Task: estimate the PET-OMAD-S+D3(BJ) (machine-learned potential) result for the (001) surface of cubic Na₃SbS₄ (17.8 Å thick film).
Answer: surface energy per unit area 0.51 J m-2

Task: estimate the r2SCAN+rVV10 result for Sb substituting for Pb in beta-PbO (space group Pbcm) (1 in 16) (remark: doubtful: it includes the strain energy of another functional's geometry).
Answer: energy of substitution 0.95 eV

Q: What does PET-OMAD-S (machine-learned potential) give for the (100) surface of orthorhombic PtSi (space group Pnma) (5.6 Å film)?
A: The surface energy per unit area is 1.63 J m-2.

Q: What does DFT-PBE give for the (100) surface of WPtPd intermetallic (space group #44) (6.9 Å thick film) (remark: doubtful: it includes the strain energy of another functional's geometry)?
A: The surface energy per unit area is 2.44 J m-2.

Task: estimate the PW91 result for neutral Te on the Na site (Te_Na) in NaSbTe₂ (space group #166) (vs. pure elements, 28 atoms/cell) (remark: doubtful: it includes the strain energy of another functional's geometry).
Answer: formation energy E_f 2.05 eV

Q: What does WC give for the (112̄0) surface of CaHgF₂I₂ (space group #166) (7.8 Å thick film)?
A: The surface energy per unit area is 0.18 J m-2.

Q: What does r2SCAN+D3(BJ) give for a sheet of CdCl2 (space group R-3m) (2 layers)?
A: The electron affinity is 3.89 eV.

Task: estimate the DFT-PBE result for the iridium palladium nickel germanide IrPd₂NiGe₂ (space group #11) (remark: doubtful).
Answer: electronic density of states near the Fermi level (within about 0.4 eV) 0.396 states/eV per atom